We ran PBEsol + a wind-force scattering model on the jump of one host Zr atom into a neighboring Zr vacancy in Zr2Si (space group I4/mcm) (3.53 Å jump with fractional vector 0.18, -0.5, 0) (remark: the same calculation in r2SCAN missed its lab check; not relaxed in its magnetic state; its sign is often wrong in transition metals) and found that its wind effective valence times resistivity, K, with the current parallel to the atomic jump (negative sign for a wind force along the electron flow) is -68 μΩ cm.
We ran RPBE + a wind-force scattering model on the vacancy-mediated Al self-diffusion jump in Al₃Y (space group P6₃/mmc) (d = 3.56 Å, Δ(x, y, z) = (0.57, 0.57, 0) in fractional coordinates) (remark: the same calculation in r2SCAN missed its lab check; its sign is often wrong in transition metals) and found that its wind effective valence times resistivity, K, with the current parallel to the atomic jump (negative sign for a wind force along the electron flow) is -203 μΩ cm.
We ran r2SCAN + a wind-force scattering model on the hop of a single In impurity into an adjacent Au vacancy in Au (space group Fm3̄m) (d = 2.92 Å, Δ(x, y, z) = (0, 0.5, 0.5) in fractional coordinates) (remark: this method missed its lab check) and found that its wind effective valence times resistivity, K, with the current parallel to the atomic jump (negative sign for a wind force along the electron flow) is -134 μΩ cm.
We ran r2SCAN + a wind-force scattering model on the jump of one solute Mn atom into a neighboring Ru vacancy in Ru (space group P63/mmc) (2.64 Å jump with fractional vector 0.33, 0.67, 0.5) (remark: this method missed its lab check; its sign is often wrong in transition metals) and found that its wind effective valence times resistivity, K, with the current parallel to the atomic jump (negative sign for a wind force along the electron flow) is 50 μΩ cm, its electromigration wind coefficient K, ρ × Z*_wind, with j ∥ c (negative = force in the direction of electron flow) is 44 μΩ cm and its electromigration wind-force coefficient K, Z*_wind·ρ, current ⊥ c (negative when the force is along the electron flow) is 61 μΩ cm.
We ran PBEsol + a wind-force scattering model on the vacancy-mediated La self-diffusion jump in Al₂La (space group Fd3̄m) (d = 3.52 Å, Δ(x, y, z) = (0.25, 0.25, 0.25) in fractional coordinates) (remark: the same calculation in r2SCAN missed its lab check; may not be converged; its sign is often wrong in transition metals) and found that its wind effective valence times resistivity, K, with the current parallel to the atomic jump (negative sign for a wind force along the electron flow) is -188 μΩ cm.
We ran RPBE + a wind-force scattering model on the vacancy-mediated W self-diffusion jump in W₅Si₃ (space group I4/mcm) (16k → 4b diffusion step between tungsten sites 3.02 Å apart, Δr = (0.08, 0.28, -0.25) in units of the cell vectors) (remark: the same calculation in r2SCAN missed its lab check; its sign is often wrong in transition metals) and found that its wind effective valence times resistivity, K, with the current parallel to the atomic jump (negative sign for a wind force along the electron flow) is -104 μΩ cm.
When the hop of a single Fe impurity into an adjacent Nb vacancy in Nb (space group Im3̄m) (d = 2.86 Å, Δ(x, y, z) = (0.5, 0.5, 0.5) in fractional coordinates) is calculated with RPBE + a wind-force scattering model (remark: the same calculation in r2SCAN missed its lab check; its sign is often wrong in transition metals), the wind effective valence times resistivity, K, with the current parallel to the atomic jump (negative sign for a wind force along the electron flow) is 74 μΩ cm.
We ran LAK + a wind-force scattering model on the hop of a single Ti impurity into an adjacent Rh vacancy in Rh (space group Fm3̄m) (d = 2.69 Å, Δ(x, y, z) = (0, 0.5, 0.5) in fractional coordinates) (remark: the same calculation in r2SCAN missed its lab check; its sign is often wrong in transition metals) and found that its wind effective valence times resistivity, K, with the current parallel to the atomic jump (negative sign for a wind force along the electron flow) is 69 μΩ cm.